Compound; Space group; Case; Method; Remark; Result
ZnTe (space group F-43m) doped with Cu to 1.1×10²¹ cm⁻³ (6.25% substitution of Zn); -; regular array of uncharged dopant atoms, r2SCAN+rVV10-optimized cell of the undoped host, spin-orbit effects omitted; LAK on r2SCAN geometries; "the same calculation in HSE06 missed its lab check; the mass is rough, as the band is strongly mixed"; "hole optical mass 0.587 m_e; unscreened free-carrier plasma energy 1.62 eV"
AlSc; Pm-3m; Li diffusion by exchange with a vacancy, on the Al sublattice, in a pair with one Al vacancy; r2SCAN meta-GGA; not checked against measurements; binding energy of the solute–vacancy pair (positive values mean binding) -0.09 eV
m-WO3(001), clean surface; -; "etch step *OH + *OH → *O + H2O(g) (H2O forming from OH and a neighbouring OH; once the site has reacted with 2 HCl), surface area of 1.08 nm² per cell"; r2SCAN+rVV10; "not checked against measurements; other bonds change too; the initial surface may have a lower form"; energy change of the step to separated products, at the best site found 0.67 eV
Pt2Si (diplatinum silicide); I4/mmm; under (011)[11-1] shear, all other stress components relaxed; r2SCAN meta-GGA; past the peak, where the crystal may have given way; volumetric strain at a shear strain of 5.7% -0.2 %